Computed values

elementary step CH3CH(CH3)OH* → CH3CH(CH2)OH* + H* on CH2CHCHCH2-covered Ru(0001) with 2.0 preadsorbed CH2CHCHCH2 per nm², surface cell area 1.02 nm²; harmonic transition-state theory on rev-vdW-DF2 (remark: this method missed its lab check on clean surfaces' barriers; may be too fast, as any rise to the separated fragments isn't counted); log₁₀ of the forward rate constant k_f (s⁻¹) at 200 °C: 5.2; log₁₀ of the forward rate constant k_f (s⁻¹) at 300 °C: 6.5; log₁₀ of the forward rate constant k_f (s⁻¹) at 400 °C: 7.4
a-In-Zn-O (cation ratio In:Zn = 1:5), interstitial H (charge 0; as H on metal; nearest metals Zn at 1.7 Å, Zn at 1.7 Å, Zn at 2.5 Å, Zn at 2.9 Å and Zn at 3.0 Å); DFT-HSE06 (remark: not checked against measurements; a learned potential made the glass; the structure isn't a minimum in HSE06); E(q) − ½[E(q−1) + E(q+1)], positive when this form is never stable, hydride only at -1: 2.17 eV
La_i in amorphous Ta40W35Si25, optimized from starting points in the largest free-volume pockets, avg. over sites; PBEsol on r²SCAN geometries (remark: not checked against measurements; a learned potential made the glass; the glass settled further at some sites); solution energy relative to bulk La: 2.66 eV
4H-SiC(0001), with one H on each top Si atom, after replacing 12.2 H per nm² by Br, removal of one surface atom as SiBr(g), 0.98 nm² cell; rev-vdW-DF2//r²SCAN+rVV10 (remark: not checked against measurements; a rebuilt layer, which a real surface needn't reach; an upper bound; on the hexagonally stacked one of this polytype's two terraces); removal energy of the most easily removed site found, with surface species providing any ligands: 5.50 eV
ferroelectric LiTaO3 (R3c), Pb on Li's site; DFT-HSE06 (remark: spin-orbit coupling matters here, and is left out; the host's gap is unsure); E(3+/+) - E_VBM: 2.55 eV; E_CBM - E(3+/+): 2.88 eV
hydroxylated anatase TiO2(001), with 4.7 terminal OH per nm², band of the torsion of OH bonded to Ti (mixed with the bend of OH bonded to Ti; the higher in wavenumber of 2 such; one mode per cell), cell area 1.3 nm²; r²SCAN+rVV10 (remark: not checked against measurements; the real surface's full reconstruction is left out); I_IR per cell (E ⊥ surface): 0.0 km/mol
SiO2 on Si(001) under 1.5% biaxial compression, Si atom (bonded to 3 O at 1.61 to 1.64 Å and 1 Si at 2.39 Å; 1.2 Å from the defect's centre; 3.3 Å into the amorphous SiO2 from the interface) at an O vacancy (charge 0; 2.7 Å into the amorphous SiO2 from the interface) in a stack; r²SCAN ΔSCF on HSE06 geometries (remark: atoms' shifts narrowly missed their lab check; one small model of the interface; the frozen core made Si's shifts 12% too large in test molecules); Si 2p core-level shift relative to the same atom in the defect-free structure: -0.75 eV
reaction Co(EtCp)2* → Co(cyclo[C(CHCH3)CHCHCHCH])(EtCp)* + H* on Si-terminated CoSi2(111) precovered with 2.7 N(CH3)2 per nm², surface cell area 1.49 nm²; RPBE//rev-vdW-DF2 (remark: the reactant is unbound in this method, so this means little); transition-state energy relative to the adsorbed reactant: 1.19 eV
hydroxylated monoclinic ZrO2(001) slab carrying 7.5 bridging OH groups per square nanometer, band of the O-H stretch of hydrogen-bonded OH bonded to two Zr (3 modes per cell) at the reacting site before the step O-H* + MoO2Cl2 → O-MoO2Cl* + HCl, cell area 1.1 nm²; r²SCAN+rVV10 (remark: such values missed their lab check in r2SCAN+rVV10; rough for a hydrogen-bonded group); anharmonicity-corrected wavenumber (Morse model): 3327 cm^-1
alpha-Al2O3 (R-3c), C on Al's site next to Si on Al's site, charge +1, C3 symmetry, local vibrational mode: the only one, 2-fold degenerate; DFT-r2SCAN; KE(defect C)/KE(mode): 0.72; highest single-atom kinetic energy fraction of the mode among 3 O neighbors at 1.40 Å from the defect C atom: 0.07; mode kinetic energy fraction on O at 1.40 Å from the defect C atom (2nd highest value among 3 such neighbors): 0.07; fraction of the mode's kinetic energy on an O atom 1.40 Å from the defect's C (3rd largest fraction among 3 such atoms): 0.07
a 2-atom Fe cluster on bare TiC(100), lowest form found, unreacted with the surface; RPBE (remark: the same calculation in r2SCAN+rVV10 missed its lab check); island binding energy per atom with respect to well-separated adatoms (> 0 if bound): 0.25 eV; detachment energy of one atom to an isolated adatom: 0.50 eV; energy per atom relative to the bulk metal: 1.42 eV; average energy per atom needed to remove all atoms of the cluster from the surface to vacuum as free atoms: 2.85 eV
β-Si3N4 (P63/m), vanadium (V, which isn't a vacancy) on Si's site, charge 0, spin 1/2, about Cs symmetry, nucleus: Si with 4 N at 1.72 to 1.74 Å, 3.05 Å from the atom with the most spin, mean of 2 alike; PBEsol on HSE06 geometries (remark: the isotropic part lacks core polarization); ²⁹Si Fermi contact term: -27.6 MHz; anisotropic HF interaction constant b for ²⁹Si (defined by A∥ = a + 2b): -1.18 MHz